Simulation summary

## tetragonal Ag$_5$Au$_2$ [#139]
DFT (LDA) results
density of states within about 0.2 eV of the Fermi energy: 0.290 states/eV per atom

## orthorhombic Ta$_2$TiMo$_9$ [#71], in the Hf$_2$TiMo$_9$ lattice
DFT-PBEsol results
density of states within about 0.4 eV of the Fermi energy: 0.561 states/eV per atom

## monoclinic ordered GeSe$_{0.5}$Te$_{0.5}$ [#11]
r2SCAN+rVV10 results
directionally averaged hole effective mass (harmonic mean): 0.189 m_0

## monoclinic ordered GeSe$_{0.25}$Te$_{0.75}$ [#8], biaxially strained by -2.4% in the (001) plane
hybrid DFT (HSE06) results
maximum first-shell bond length around selenium: 2.700 Å
strain along the (001) plane normal: 2.576 %